We ran HSE06 on r2SCAN geometries on an O atom (bonded to 3 In; to 2 In and 1 Ga without the defect; 2.82 Å from the defect) at interstitial H (charge -1; as a hydroxyl; nearest metals Ga at 2.4 Å, In at 2.7 Å, In at 2.8 Å, In at 2.8 Å and In at 3.2 Å) in amorphous indium-gallium oxide (2:1 In:Ga) (remark: such values missed their lab check; a learned potential made the glass; it may ionize in a larger cell; metals trap two of the electrons, and in HSE06 such forms are almost never as stable as charge +1) and found that its ¹⁷O C_Q is 6.32 MHz. We ran optB86b-vdW on an antiparallel bilayer of HfS2 on GaS in AbbA CbA stacking (sites lettered from the bottom, anions in capitals, strained to a common lattice) (remark: not checked against measurements) and found that its electrostatic potential jump from the vacuum below to the vacuum above is -30.7 mV, its interlayer C-mode frequency (rigid-layer approximation) is 17.3 cm-1 and its interlayer breathing mode frequency in the rigid-layer approximation is 31.3 cm-1. We ran rev-vdW-DF2 on SiCl3CH3/PtSi(011), Si-terminated, axes b < a < c and found that its length of the C–H bond in the adsorbed state is 1.10 Å, its length of the C–Si bond in the adsorbed state is 1.85 Å and its longest Si–Cl bond in the adsorbed species is 2.06 Å. When the reaction O-H* + GaMe3 → O-GaMe2* + CH4 (first ligand exchange) on hydroxylated wurtzite ZnO(0001), with 5.6 bridging OH per nm² (1.08 nm² cell) is calculated with RPBE//r2SCAN+rVV10 (remark: not checked against measurements; the polar slab has an unscreened field), the overall reaction energy, from separated reactants to separated products is -1.36 eV, the reaction energy from separated reactants to adsorbed products, before desorption is -0.86 eV and the ΔE_des of the gaseous product is -0.50 eV. We ran CCSD(T)//ωB97X-D3(BJ) on e + SiF2(OH) → OH + SiF2+ + 2e (dissociative ionization, gas phase) (remark: not checked against measurements) and found that its thermochemical onset at 0 K is 14.17 eV. When Mg at the coincidence interface of Cu(111) with two sheets of graphene (interfacial area of 0.66 nm² per solute, 12:13 surface-cell matching, rotated 16.1°, strains of -1.5% and -1.5% applied to the graphene) is calculated with RPBE+D4 (remark: not checked against measurements; an idealized interface, with no sites tried inside the graphene), the min E_seg vs. substitutional solute in bulk Cu (E_seg < 0: segregation favored) is -1.09 eV. We ran rev-vdW-DF2 on freestanding 1T-HfSe2 monolayer with one Hf adatom (remark: depends on the cell's size; such values missed their lab check) and found that its (1−/2−) CTL above the VBM is 0.88 eV, its (1−/2−) CTL below the CBM is -0.32 eV and its (-1/-2) charge transition level relative to the vacuum level is -4.81 eV. We ran RPBE//r2SCAN+rVV10 on the etch step *NbOCl + *Cl → NbOCl2(g) (the Nb is an adatom, and takes Cl from the terrace) on Nb(110) with 4.9×10¹⁴ cm⁻² Cl adsorbed on the terrace (periodic surface cell, 1.23 nm² in area) (remark: not checked against measurements; the saddle may be that of another motion) and found that its ΔE‡ is 0.58 eV and its activation energy of the reverse reaction, measured from the adsorbed products is 0.10 eV. When an O vacancy near the interface of amorphous Al2O3 on monolayer WSe2 (1.7 Å into the amorphous Al2O3 from interface 1, total charge +1, reaction: H in the O vacancy → the vacancy + H on a nearby anion) is calculated with HSE06+D3(BJ) + transition-state theory with a kT/h prefactor (remark: one path at one site in one model; may include a change elsewhere in the stack; not checked against measurements), the lg(kf/s⁻¹), ZPE-corrected, at 125 °C is -4.7, the lg(kf/s⁻¹), ZPE-corrected, at 400 °C is 2.7, the log10 of the reverse-reaction rate per second with zero-point vibrational energy correction, 125 °C is -0.2 and the log10 of the reverse-reaction rate per second with zero-point vibrational energy correction, 400 °C is 5.4. We ran transition-state theory on r2SCAN on r2SCAN+rVV10 geometries on one He atom in FSG (SiOF) with 7 at.% F (modeled as Si36F8O68) (remark: not checked against measurements; the glass is a bond-switching model; uncertain by an order of magnitude or more; a real film may be far more permeable) and found that its lg P at 25 °C (permeability P in mol/(m·s·Pa), dilute permeant, median over 5 cells) is -16.6, its lg P at 200 °C (permeability P in mol/(m·s·Pa), dilute permeant, median over 5 cells) is -15.2, its lg P at 400 °C (permeability P in mol/(m·s·Pa), dilute permeant, median over 5 cells) is -14.5 and its lg P at 900 °C (permeability P in mol/(m·s·Pa), dilute permeant, median over 5 cells) is -13.8. When an In atom (bonded to 6 O; 2.91 Å from the defect) at interstitial H (charge +1; as a hydroxyl; nearest metals Zn at 2.4 Å, In at 2.6 Å, Ga at 2.6 Å, In at 2.8 Å and In at 2.9 Å) in melt-quenched amorphous InGaZnO4 (quench rate 270 K/ps) is calculated with r2SCAN (remark: such values missed their lab check, which had only other elements; a learned potential made the glass), the ¹¹⁵In quadrupolar coupling constant C_Q is -163 MHz and the asymmetry parameter of the nuclear quadrupole interaction is 0.52. When butane adsorbed on α-cristobalite SiO2(101) with 4.9 single silanols per nm² (molecular adsorption, coverage 0.61 nm⁻²) is calculated with rev-vdW-DF2//r2SCAN+rVV10 (remark: the same calculation in r2SCAN+rVV10 missed its lab check), the adsorption energy, defined as E(adsorbate/surface) − E(surface) − E(free adsorbate) is -0.31 eV. When the seventh transition state in the aqueous cleavage of the Si-N bond of Si(NH2)2F-NHSiH3 (a cluster model of silicon nitride) by acid hydrolysis with H3O⁺ (6 further explicit waters, etchant at 1 mol/L, associative path; at this point: Si-N breaks) is calculated with B3LYP-D4/C-PCM, the interatomic distance r(Si-N) for the bond to the departing group is 2.978 Å and the imaginary frequency (absolute value) is 168 cm-1. When the gas-phase dissociative electron attachment e⁻ + Si(CH2Ph)F3 → SiF3 + CH2Ph⁻ is calculated with PBE0-D3(BJ)//ωB97X-D3(BJ) (remark: not checked against measurements), the thermochemical onset at 0 K is 2.77 eV. When Al solutes at the symmetric Σ3 (111)[1-10] tilt boundary in bcc Mo (dopant on Mo site, 2.91 dopant atoms/nm²) is calculated with LAK + Landauer transport (remark: the same calculation in r2SCAN missed its lab check on pure metals' clean boundaries; may not be converged), the solute-induced increase in specific grain boundary resistance is 0.189 fΩ m², the specific resistance is 0.996 fΩ m², the mean electron reflectivity is 53.7 % and the areal Landauer conductance is 0.5385 ×10¹⁵ S/m². When an isolated neutral Kr–Lu atom pair (b = 0 trajectory on the lowest electronic state found, as a function of relative translational energy) is calculated with scalar-relativistic Hartree-Fock (remark: not checked against measurements), the distance of closest approach at 1000 eV is 0.679 Å and the distance of closest approach at 3000 eV is 0.501 Å.